Simulation summary

We ran ωB97M-V//ωB97X-D3(BJ) on gaseous FeCpEt(CO)2 (name: dicarbonyl(cyclopentadienyl)(ethyl)iron) and found that its Fe 3d character of the vertically ionized orbital is 82 %, its C 2p character of the vertically ionized orbital is 11 %, its O 2p character of the vertically ionized orbital is 4 % and its rms radius of the orbital vacated by ionization without geometry relaxation is 1.2 Å.